Computed values

Compound & Space group & Case & Theory & Defect formation energy [eV] \\
\hline
IrO$_{12}$Sc$_{6}$ & No. 148 & neutral O monovacancy (3-fold site), 38-atom cell, μ$_{i}$ = μ$_{i}$(pure element) & r2SCAN+rVV10 & 2.91 \\